Relaxed structures from a DFT study of the reaction Si2H6* → 2 SiH3* on Ni-terminated δ-Ni2Si(100) (axes b < a < c) precovered with 5.7 CO per nm²

They can include metastable forms and reference structures, such as a clean host or a free molecule. Learned potentials proposed many of the starting structures, and made any amorphous part.

A slab (C6Ni48O6Si24), relaxed in rev-vdW-DF2 with the first 32 atoms held:
84
Lattice="10.2355 0 0 -0.551 10.2207 0 0 0 22.5" pbc="T T F"
Ni 0.311 1.679 6
Ni 7.85 4.234 6
Ni 5.154 6.789 6
Ni 2.457 9.344 6
Ni 4.737 0.949 6.646
Ni 2.041 3.504 6.646
Ni 9.58 6.059 6.646
Ni 6.883 8.614 6.646
Si 9.008 0.055 6.872
Si 6.311 2.61 6.872
Si 3.615 5.165 6.872
Si 0.918 7.72 6.872
Si 2.542 1.332 7.232
Si -0.155 3.887 7.232
Si 7.384 6.443 7.232
Si 4.687 8.998 7.232
Ni 8.507 2.226 7.459
Ni 5.81 4.782 7.459
Ni 3.114 7.337 7.459
Ni 0.417 9.892 7.459
Ni 6.777 0.401 8.104
Ni 4.081 2.956 8.104
Ni 1.384 5.511 8.104
Ni 8.923 8.067 8.104
Ni 0.762 2.154 8.508
Ni 8.3 4.709 8.508
Ni 5.604 7.264 8.508
Ni 2.907 9.819 8.508
Ni 9.268 0.329 9.154
Ni 6.571 2.884 9.154
Ni 3.874 5.439 9.154
Ni 1.178 7.994 9.154
Si 4.998 1.238 9.323
Si 2.307 3.784 9.349
Si 9.855 6.334 9.32
Si 7.153 8.899 9.307
Si 8.747 2.479 9.746
Si 6.066 5.053 9.732
Si 3.37 7.608 9.732
Si 0.656 10.147 9.745
Ni 2.779 1.589 9.916
Ni 0.09 4.137 9.914
Ni 7.641 6.706 9.897
Ni 4.938 9.268 9.898
Ni 4.57 3.488 10.588
Ni 1.888 6.029 10.586
Ni 7.24 0.9 10.663
Ni 9.394 8.557 10.662
Ni 0.227 1.593 11.078
Ni 7.763 4.147 11.09
Ni 5.066 6.7 11.104
Ni 2.373 9.257 11.09
Ni 4.659 0.862 11.525
Ni 9.5 5.973 11.52
Ni 6.807 8.53 11.5
Ni 1.955 3.412 11.562
Si 6.189 2.494 12.136
Si 3.495 5.04 12.149
Si 0.808 7.593 12.13
Si 2.474 1.254 12.211
Si 10.008 3.812 12.21
Si 7.299 6.346 12.165
Si 4.597 8.905 12.166
Si 8.333 10.146 12.15
Ni 8.444 2.158 12.597
Ni 5.747 4.717 12.627
Ni 3.049 7.272 12.627
Ni 0.35 9.829 12.597
Ni 3.981 2.847 12.877
Ni 1.28 5.406 12.874
Ni 6.642 0.263 12.988
Ni 8.799 7.918 12.986
C 8.598 2.369 14.348
C 0.506 10.041 14.346
C 5.819 4.829 14.39
C 3.099 7.389 14.389
C 8.55 7.694 14.725
C 5.943 10.154 14.722
O 8.686 2.5 15.488
O 5.864 4.908 15.537
O 3.122 7.475 15.537
O 0.589 10.179 15.486
O 8.376 7.521 15.849
O 5.837 9.907 15.84
